Calculated properties

r²SCAN+D4, at 0 K, by one route gives Bi2Ge4Se7 (space group Cm) a spontaneous polarisation of 47.4 μC/cm². r²SCAN+U, at 0 K, by one route predicts that BaV2O6 (space group C2) has a spontaneous polarisation of 44.3 μC/cm². r²SCAN+U, at 0 K, by one route gives γ-MoBi2O6 a spontaneous polarisation of 82.0 μC/cm². r²SCAN+rVV10, at 0 K, by one route predicts that RbGeI3 (space group Pna2_1, #33) has a spontaneous polarisation of 10.5 μC/cm². PBEsol, at 0 K, by one route gives Mo3WBi12Te2O36 (space group P1, #1) a spontaneous polarisation of 53.0 μC/cm². r²SCAN+U, at 0 K, by one route gives Mo8CrO27 (space group Ama2, #40) a spontaneous polarisation of 66.8 μC/cm². r²SCAN+rVV10, at 0 K, by one route predicts that Cu2RbI3 (space group Cmcm, #63) has a spontaneous polarisation of 0 μC/cm². r²SCAN, at 0 K, by one route predicts that In5CuK4Se10 (space group Cc, #9) has a spontaneous polarisation of 3.8 μC/cm².